Calculated properties

At the optPBE-vdW level, triclinic ordered MgZr0.75Ti0.25O3 in P-1 shows a theoretical band gap of 2.86 eV.

According to WC, a neutral tin monovacancy (VSn) in hexagonal Zr5BSn3 in P63/mcm (36-atom cell) has a density of states within about 0.4 eV of the Fermi level of 0.685 states/eV per atom.

At the OFR2 level, a thallium dopant on an indium site (TlIn) (11-fold site) in trigonal SrAg6In4 in P3 (1 in 12) (remark: doubtful: it includes the strain energy of another functional's geometry) shows a substitution energy of 0.40 eV.

According to SCAN, tetragonal MgAg2SiTe4 in I-42m (remark: doubtful: it includes the strain energy of another functional's geometry) has a formation energy of -0.28 eV/atom.

At the GGA-PBEsol level, a rock-salt scandium monoarsenide(001) slab (10.8 Å film) shows a density of states within about 0.2 eV of the Fermi level of 0.137 states/eV per atom.

At the GGA-PBEsol level, a tetragonal Sr8Ca(001) slab in I4/mmm (8.8 Å film) shows a surface energy of 0.40 J/m2.

According to GW (G₀W₀@r2SCAN), As substituting for Bi in Cs2LiBi in Cmcm (1 in 8) has a theoretical widest gap near the Fermi level of 1.215 eV and a theoretical gap between filled and empty levels of 1.215 eV.

According to HSE, a neutral Sb-on-As antisite (site 3 of 4) in Ga4BAs4Sb in R3m (40-atom cell, from the pure elements) (remark: doubtful: it includes the strain energy of another functional's geometry) has a formation energy of 0.82 eV.

At the r2SCAN+D3(BJ) level, monoclinic Ba4H4Se4I3Br in Cm shows a theoretical band gap of 3.62 eV.

According to HSE, Fe5Pt3Pd2 in P4/mmm has a density of states within about 0.2 eV of the Fermi level of 0.406 states/eV per atom, a spin polarisation near the Fermi level of -50.37 % and a largest spin moment on one atom of 3.438 μB.

At the mBEEF level, an orthorhombic ordered In0.75Ga0.25P0.75Sb0.25(010) slab in Amm2 (20.9 Å film) shows an ionization potential of 4.83 eV.

At the GGA-PBEsol level, tetragonal AuAgIn in I4mm shows a lattice constant a of 3.170 Å, a lattice constant c of 11.05 Å, a density of 12.56 g/cm³, a mean distance to the nearest neighbour of 2.877 Å and a shortest distance between two atoms of 2.869 Å.

According to r2SCAN+SOC, tetragonal Tl2PtCl4Br2 in I4/mmm (remark: doubtful) has a hole mass (harmonic mean over directions) of 1.807 m_e.

At the HSE level, hexagonal La3Co3Sb in P63/m shows a density of states within about 0.4 eV of the Fermi level of 0.432 states/eV per atom, a spin polarisation near the Fermi level of -21.07 % and a largest spin moment on one atom of 1.852 μB.

At the HSE level, a tetragonal SrZnAsF(100) slab in P4/nmm (8.1 Å film) shows an electron affinity of 2.31 eV.

At the HSE level, an orthorhombic BeZnTe2(010) slab in Pmc21 (14.3 Å film) shows an ionization potential of 5.54 eV.